DFT results

r2SCAN gives interstitial molybdenum in NbN [P-6m2] (remark: not checked against measurements) a heat of solution of Mo from bulk molybdenum of 12.02 eV.

HSE06 on r2SCAN geometries gives an O atom (bonded to 1 In and 3 Zn at 1.91 to 2.34 Å) in amorphous In-Zn oxide (In:Zn = 1:1) (defect-free, quenched sample 1) (remark: such values missed their lab check; a learned potential made the glass) a C_Q (e²qQ/h) of ¹⁷O of 3.40 MHz.

r2SCAN+rVV10//rev-vdW-DF2 predicts that the reaction CH2CHCH2* + O* → CH2CCH2* + OH* on the Ir(111) surface (remark: not checked against measurements) has a ΔE_r (each adsorbed species calculated separately) of 0.18 eV.

r2SCAN predicts that a free-standing 2.41 nm thick (100) film of CoSi [P213] (44 atomic layers, both faces Co/Si-terminated and cut 0.87 Å above the next Co/Si layer) (remark: magnetic here, unlike the bulk, perhaps spuriously; functionals differ widely on its moments) has a largest local magnetic moment on any atom of 0.84 μB, an algebraically smallest magnetic moment on any atom (largest moment defined as positive) of -0.17 μB and a net total of the atom-resolved magnetic moments (44-atom cell) of 3.22 μB.

rev-vdW-DF2 predicts that the reaction 5 CoSi(s) + Co(CO)4(g) → 3 Co2Si(s) + 2 SiO2(s) + 4 C(s) (remark: this method missed its lab check, putting depositions too far uphill) has an electronic contribution to the reaction energy of -10.47 eV, a Δ_rG at 200 °C, p_i = 1 bar for every gas of -8.65 eV, a Δ_rG at 300 °C, p_i = 1 bar for every gas of -8.30 eV and a Δ_rG at 400 °C, p_i = 1 bar for every gas of -7.95 eV.

r2SCAN+rVV10 predicts that the reaction C4H9S* + H2 → BuSH + H* at a full inhibitor layer of butanethiol (bound by BuSH → C4H9S* + ½ H2; 5.7 per nm²) on clean Ru(0001) (1.57 nm² cell) (remark: this method missed its lab check on layers' densities and losses) has a reaction energy from the separated reactants to the adsorbed products of 0.46 eV, a reaction energy between isolated reactants and isolated products of 1.57 eV and a desorption energy E_des of the gas-phase product of 1.11 eV.

ωB97M-V/C-PCM//B3LYP-D4 predicts that the H3PO4-aided reaction of Si(NH2)2(OH)-NHSiH3 (SiN cluster model) with liquid water to break the Si-N bond (3 further explicit waters, etchant at 1 mol/L, associative path) (remark: this method missed its lab check; in ωB97M-V/SMD it lies below a neighboring minimum, so is no barrier from that side) has a Gibbs energy of the sixth transition state relative to the separated reactants (H transfer, 25 °C) of 3.5 kJ/mol and a Gibbs energy of the seventh transition state relative to the separated reactants (H transfer, 25 °C) of 1.9 kJ/mol.

optB88-vdW//rev-vdW-DF2 gives the elementary step Al(CH3)2Cl* → Al(CH3)2* + Cl* at the Al/Rh-terminated (110) surface of RhAl (remark: this method puts whole depositions too far uphill) a ΔE_r (each adsorbed species calculated separately) of 0.14 eV.

scalar-relativistic LDA gives the isolated neutral He–B diatomic system (lowest electronic state found, relative to the separate atoms) (remark: not checked against measurements) an energy relative to the separated atoms at R = 1.2 Å of 1.689 eV, an energy relative to the separated atoms at R = 1.3 Å of 1.244 eV, an energy relative to the separated atoms at R = 1.4 Å of 0.917 eV, an energy relative to the separated atoms at R = 1.5 Å of 0.669 eV, an energy relative to the separated atoms at R = 1.6 Å of 0.479 eV and an energy relative to the separated atoms at R = 1.8 Å of 0.224 eV.

LAK on r2SCAN geometries gives a Ga atom (neighbours O at 1.88, 1.90, 1.97, 1.98 and 2.04 Å; nearest metal Ga at 2.89 Å; 2.86 Å from the defect) at interstitial H (charge 0; as H on metal; nearest metals Ga at 2.2 Å, Ga at 2.9 Å, In at 3.1 Å, Ga at 3.3 Å and Ga at 3.3 Å) in In-Ga-O in the amorphous phase (In:Ga at. ratio 1:5) (remark: a learned potential made the glass; the structure isn't a minimum in HSE06; the isotropic part lacks core polarization; this form is never the stable one in HSE06) an a_iso for ⁶⁹Ga of -12.8 MHz, a ⁶⁹Ga principal hyperfine coupling (smallest in magnitude) of -12.0 MHz, a ⁶⁹Ga HFC tensor principal value of intermediate magnitude of -13.0 MHz and a largest-magnitude principal value of the ⁶⁹Ga hyperfine tensor of -13.3 MHz.

r2SCAN ΔSCF predicts that an In atom (with a share of the trapped electrons; neighbours O at 2.11, 2.13 and 2.21 Å; nearest metal Zn at 2.53 Å; 1.99 Å from the defect) at an O vacancy (charge 0; the missing O was bonded to 1 In and 2 Zn; nearest metals In at 2.0 Å, Zn at 2.2 Å, Zn at 2.6 Å, Ga at 3.1 Å and Ga at 3.3 Å) in reduced-density amorphous InGaZnO4 (ρ = 4.75 g cm⁻³) (remark: not checked against measurements; a learned potential made the glass; includes a lasting rearrangement of the glass) has an In 3d XPS binding energy shift vs. the mean over In atoms in the defect-free film of -0.30 eV.

HSE06 predicts that an aluminum vacancy in α-Al2O3 [R-3c] (net spin 2 μB at charge -1 and 1 μB at charge -2, in a metastable form at charge -1) (remark: the carrier changes its orbital on the way; such barriers missed their lab check, and real ones can be far lower) has a Marcus activation energy for hole capture by the defect in charge state -2 of 0.04 eV.